Calculated properties

RbAg2Pb2F7 (Immm) was studied in DFT-r2SCAN, where its electron band mass equals 0.52 mₑ.
Within DFT-r2SCAN, La3In2Ga3O12 (Ia-3d) is found to have an energy separation ΔE to the next valence band of 0.00 eV.
Tl2Ca2US6 (C2/m) was studied in r²SCAN+rVV10, where its hole effective mass m_h* at 15° from [001] equals 0.78 mₑ, its m_h* (∥ b) equals 1.6 mₑ and its m_h* (15° from a*) equals 4.0 mₑ.
Sc3Ag2In3 (P-62m) was studied in DFT-r2SCAN, where its In 5p electron count per atom (filled states) equals 2.5 and its centroid of the occupied In 5p PDOS (E_F = 0) equals -2.59 eV.
Cu3MnTe2S2 (Cmm2) was studied in DFT-r2SCAN, where its atomic volume equals 22 Å3/atom.
PdAgAu6 (Amm2) was studied in DFT-r2SCAN, where its volume-normalised absorption cross-section of a small spherical particle in water over 400–700 nm equals 25 μm²/μm³ and its volume-normalised absorption cross-section of a small spherical particle in water over 700–1350 nm equals 4.2 μm²/μm³.
Within r²SCAN+U, K3YPu2O9 (C2) is found to have a magnitude of m_s(Pu) with SOC of 1.82 μB.
Within DFT-r2SCAN, La2Cd3Sn3 (Pmmm) is found to have a Sn 5s electron count per atom (filled states) of 1.5, a centroid of the occupied Sn 5s PDOS (E_F = 0) of -7.09 eV, a Sn 5p electron count per atom (filled states) of 2.8 and a centroid of the occupied Sn 5p PDOS (E_F = 0) of -2.29 eV.
CaTaRu2 (P4/mmm) was studied in DFT-r2SCAN, where its electronic density of states at the Fermi level N(E_F) equals 0.40 per eV per atom.
Within r²SCAN+U, MgCoMnO4 (P2/m) is found to have a m_h* (∥ b) of 5.5 mₑ and a m*_h,a of 9.2 mₑ.
NbV2Al (P4/mmm) was studied in DFT-r2SCAN (remark: With all its spins parallel, the crystal lies 179 meV per spin above this order in r2SCAN, which is far less than in the model. So its spins don't follow the model, and none of these values can be relied on; may be wrong, to judge by measurements), where its mean local plus induced spin moment per V atom equals 1.88 μB.
Within r²SCAN+rVV10 shifted to the HSE06 gap, C5H5BrCuIN2 (P21/c) is found to have a static refractive index n(0) of 1.98, a high-frequency dielectric constant ε_∞ of 3.92, a n(589 nm) of 2.06, a long-wavelength birefringence of 0.168, a refractive-index anisotropy at 589 nm of 0.195 and an Abbe coefficient of 16.